Computed values

At the r²SCAN linear response, mean field level, Ni₂PdSe₃ (No. 193) shows a Néel temperature in the mean-field approximation (linear response) of 472 K.
According to r²SCAN linear response, mean field, RbKV₂H₆ (No. 187) (transition: Néel) has a Néel temperature in the mean-field approximation (linear response) of 1512 K.
At the PBE+U linear response, mean field level, rock-salt CoO (No. 225) (transition: Néel) shows a Néel temperature in the mean-field approximation (linear response) of 305 K.
According to r²SCAN linear response, mean field, KRuF4 (Cmcm) has a Néel temperature in the mean-field approximation (linear response) of 124 K.